| formula | system | functional | remark | result |
|---|---|---|---|---|
| H loss from gas-phase C2H5⁺ to give rearranged CH3CH⁺ | parent molecule: ethyl radical | ωB97M-V//ωB97X-D3(BJ) | not checked against measurements | dissociation energy at 0 K 3.77 eV |
| single He atom on a pristine freestanding 1H-WSe2 monolayer | - | HSE06-D3(BJ) on r²SCAN+rVV10 geometries | r2SCAN+rVV10 missed its lab check on the few such cases measured; the top may be in a higher spin state; partly strain, at r2SCAN+rVV10's lattice constant | energy relative to the free gas (at the transition state for passing through) 5.08 eV; barrier to pass through the sheet from its physisorption well 5.09 eV; barrier from its well within the opening to the highest point of its way through 0.37 eV |